Crystal; Symmetry; System; Method; Remark; Relaxed ΔW_sep per As atom (bulk-to-surface E_seg, negative if embrittling) [eV]; Relative change in relaxed cleavage energy compared with the pristine crystal [%]; Relaxed work of separation W_sep (both surfaces combined) [J m-2]
AlN; P63mc; cleavage through a sheet of As on N sites in the (10-10) plane, wurtzite structure, 1.62 As per nm² or 1 per 4 primitive cells of the plane, neutral cell, cut between atomic planes 1.79 Å apart, with Al and N outermost on both sides; HSE06 on r²SCAN geometries; "not checked against measurements; may depend on the slab's thickness"; -3.86; -21.4; 3.67